Simulation summary

According to ωB97X-D3(BJ), the product complex (PC) for Ru(OH)2F3 + H2O → Ru(OH)3F2 + HF (protolysis, gas phase) (multiplicity: doublet) has a ΔS(298 K, 1 bar) relative to separated reactants of -148.8 J/(mol K), an additional inter-reactant F–H bond distance of 1.50 Å, a Mayer bond order of the additional F–H bond between the two reactants of 0.14, a net charge of the first reactant fragment from Hirshfeld population analysis of -0.07 e and a net unpaired spin population on the atoms from the first reactant of 1.00.